Calculated properties

ordered Hg$_{0.25}$Mg$_{0.75}$S$_{0.875}$Se$_{0.125}$ (P3m1) by HSE06 hybrid DFT (remark: doubtful: it includes the strain energy of another functional's geometry) → formation energy -1.2 eV per atom